Computed values

When AgHgPO₄ (space group Fdd2, orthorhombic) is calculated with r2SCAN meta-GGA, the principal EFG component Vzz at the Hg site is -35.2 ×10²¹ V/m², the ηQ(Hg) is 0.44, the magnitude of CQ(Hg) is 329 MHz and the highest pure quadrupole resonance frequency of mercury is 170 MHz.

We ran r2SCAN meta-GGA on FeRhIr (space group P3m1, trigonal) and found that its principal EFG component Vzz at the Ir site is 3.02 ×10²¹ V/m² and its ηQ(Ir) is 0.00.

We ran r2SCAN meta-GGA on ThOs2B2 (space group Fddd) and found that its principal EFG component Vzz at the Th site is 14.6 ×10²¹ V/m², its ηQ(Th) is 0.33, its magnitude of CQ(Th) is 1098 MHz, its principal EFG component Vzz at the Os site is 32.9 ×10²¹ V/m² and its ηQ(Os) is 0.26.

We ran r2SCAN meta-GGA on Sc5Au2In4 (space group Pbam) and found that its principal EFG component Vzz at the Au site is 15.2 ×10²¹ V/m², its ηQ(Au) is 0.21, its magnitude of CQ(Au) is 200 MHz and its highest pure quadrupole resonance frequency of gold is 101 MHz.

We ran r2SCAN meta-GGA on Ca₂NiIr₂ (space group Immm, orthorhombic) and found that its principal EFG component Vzz at the Ir site is -12.9 ×10²¹ V/m², its ηQ(Ir) is 0.15, its magnitude of CQ(Ir) is 254 MHz and its highest pure quadrupole resonance frequency of iridium is 128 MHz.

We ran r2SCAN meta-GGA on Mo2OsB2 (space group Pnnm) and found that its principal EFG component Vzz at the Os site is 17.5 ×10²¹ V/m², its ηQ(Os) is 0.66, its magnitude of CQ(Os) is 364 MHz and its highest pure quadrupole resonance frequency of osmium is 195 MHz.

When Ca2Pt4Al3Si (space group P-4m2) is calculated with r2SCAN meta-GGA, the principal EFG component Vzz at the Si site is -1.04 ×10²¹ V/m².

When Y3Ru2Pt (space group P4/mmm) is calculated with r2SCAN meta-GGA, the principal EFG component Vzz at the Pt site is -16.4 ×10²¹ V/m² and the ηQ(Pt) is 0.00.

We ran r2SCAN+rVV10 on Rb₂HgCl₄ (space group P2₁/m, monoclinic) and found that its principal EFG component Vzz at the Hg site is 8.64 ×10²¹ V/m², its ηQ(Hg) is 0.50, its magnitude of CQ(Hg) is 80.8 MHz and its highest pure quadrupole resonance frequency of mercury is 42.1 MHz.

When LaIr₂Al₉ (space group I4₁/amd, tetragonal) is calculated with r2SCAN meta-GGA, the principal EFG component Vzz at the Ir site is 11.8 ×10²¹ V/m² and the ηQ(Ir) is 0.72.

We ran r2SCAN meta-GGA on Ti₂Co₂Pt (space group P4/mbm, tetragonal) and found that its principal EFG component Vzz at the Pt site is 20.4 ×10²¹ V/m² and its ηQ(Pt) is 0.00.

When Au2Bi (space group I4/mmm) is calculated with r2SCAN meta-GGA, the principal EFG component Vzz at the Au site is 3.63 ×10²¹ V/m², the ηQ(Au) is 0.00, the magnitude of CQ(Au) is 48.0 MHz and the highest pure quadrupole resonance frequency of gold is 24.0 MHz.

We ran r2SCAN+rVV10 on RbNaIrCl₆ (space group P312, trigonal) and found that its principal EFG component Vzz at the Ir site is 36.8 ×10²¹ V/m², its ηQ(Ir) is 0.03, its magnitude of CQ(Ir) is 726 MHz and its highest pure quadrupole resonance frequency of iridium is 363 MHz.

When K₃HgBr₅ (space group I4/mcm, tetragonal) is calculated with r2SCAN+rVV10, the principal EFG component Vzz at the Hg site is -7.60 ×10²¹ V/m², the ηQ(Hg) is 0.00, the magnitude of CQ(Hg) is 71.2 MHz and the highest pure quadrupole resonance frequency of mercury is 35.6 MHz.

We ran r2SCAN meta-GGA on Pd₂PtAg₂ (space group R3̄m, rhombohedral) and found that its principal EFG component Vzz at the Pt site is -2.78 ×10²¹ V/m² and its ηQ(Pt) is 0.00.

We ran r2SCAN meta-GGA on Mg₂CuAu₄ (space group I4/mmm, tetragonal) and found that its principal EFG component Vzz at the Au site is 23.5 ×10²¹ V/m², its ηQ(Au) is 0.55, its magnitude of CQ(Au) is 311 MHz and its highest pure quadrupole resonance frequency of gold is 163 MHz.

We ran r2SCAN meta-GGA on La₆PN₄ (space group Cmcm, orthorhombic) and found that its principal EFG component Vzz at the P site is -2.24 ×10²¹ V/m² and its ηQ(P) is 0.05.

We ran r2SCAN meta-GGA on Mo₃IrB₃ (space group Cmcm, orthorhombic) and found that its principal EFG component Vzz at the Ir site is -4.65 ×10²¹ V/m², its ηQ(Ir) is 0.55, its magnitude of CQ(Ir) is 91.8 MHz and its highest pure quadrupole resonance frequency of iridium is 48.2 MHz.

We ran r2SCAN meta-GGA on V3Ir2Ga3 (space group P-62m) and found that its principal EFG component Vzz at the Ir site is -11.3 ×10²¹ V/m² and its ηQ(Ir) is 0.00.

We ran r2SCAN meta-GGA on SrMnIrSi2 (space group I-4m2) and found that its principal EFG component Vzz at the Ir site is 1.61 ×10²¹ V/m², its ηQ(Ir) is 0.00, its magnitude of CQ(Ir) is 31.9 MHz and its highest pure quadrupole resonance frequency of iridium is 15.9 MHz.

When ordered Cs₁.₅K₀.₅HgCl₄ (space group P3̄m1, trigonal) is calculated with r2SCAN+rVV10, the principal EFG component Vzz at the Hg site is -20.8 ×10²¹ V/m² and the ηQ(Hg) is 0.00.

We ran r2SCAN meta-GGA on CaTiIrO6 (space group P-31c) and found that its principal EFG component Vzz at the Ir site is 2.50 ×10²¹ V/m², its ηQ(Ir) is 0.18, its magnitude of CQ(Ir) is 49.3 MHz and its highest pure quadrupole resonance frequency of iridium is 24.8 MHz.

We ran r2SCAN meta-GGA on NbCoIrGa (space group I4̄m2, tetragonal) and found that its principal EFG component Vzz at the Ir site is -3.96 ×10²¹ V/m², its ηQ(Ir) is 0.00, its magnitude of CQ(Ir) is 78.1 MHz and its highest pure quadrupole resonance frequency of iridium is 39.1 MHz.

We ran r2SCAN meta-GGA on IrPt4 (space group I4/m) and found that its principal EFG component Vzz at the Ir site is -0.03 ×10²¹ V/m², its principal EFG component Vzz at the Pt site is 3.16 ×10²¹ V/m² and its ηQ(Pt) is 0.95.

When Na₂HgGeS₄ (space group I4̄, tetragonal) is calculated with r2SCAN+rVV10, the principal EFG component Vzz at the Hg site is 10.4 ×10²¹ V/m², the ηQ(Hg) is 0.01, the magnitude of CQ(Hg) is 97.7 MHz and the highest pure quadrupole resonance frequency of mercury is 48.8 MHz.

We ran r2SCAN meta-GGA on Sr2AuZn4Al3 (space group P-4m2) and found that its principal EFG component Vzz at the Au site is 13.3 ×10²¹ V/m² and its ηQ(Au) is 0.00.

When V₂Rh₅Pt (space group Amm2, orthorhombic) is calculated with r2SCAN meta-GGA, the principal EFG component Vzz at the Pt site is 5.26 ×10²¹ V/m² and the ηQ(Pt) is 0.73.

When MgPd2Au (space group P4/mmm) is calculated with r2SCAN meta-GGA, the principal EFG component Vzz at the Au site is -10.2 ×10²¹ V/m², the ηQ(Au) is 0.00, the magnitude of CQ(Au) is 135 MHz and the highest pure quadrupole resonance frequency of gold is 67.7 MHz.

We ran r2SCAN meta-GGA on Sr₂PtSn₆ (space group Amm2, orthorhombic) and found that its principal EFG component Vzz at the Pt site is -10.2 ×10²¹ V/m² and its ηQ(Pt) is 0.32.

We ran r2SCAN meta-GGA on Y₃Au₂Sn₄ (space group C2/m, monoclinic) and found that its principal EFG component Vzz at the Au site is 17.9 ×10²¹ V/m², its ηQ(Au) is 0.31, its magnitude of CQ(Au) is 237 MHz and its highest pure quadrupole resonance frequency of gold is 120 MHz.

We ran r2SCAN meta-GGA on Sr₂AuZn (space group P2₁/m, monoclinic) and found that its principal EFG component Vzz at the Au site is 14.3 ×10²¹ V/m², its ηQ(Au) is 0.98, its magnitude of CQ(Au) is 189 MHz and its highest pure quadrupole resonance frequency of gold is 108 MHz.

We ran r2SCAN meta-GGA on Ba₈Pd₄Pt (space group R3̄m, rhombohedral) and found that its principal EFG component Vzz at the Pt site is 3.14 ×10²¹ V/m² and its ηQ(Pt) is 0.00.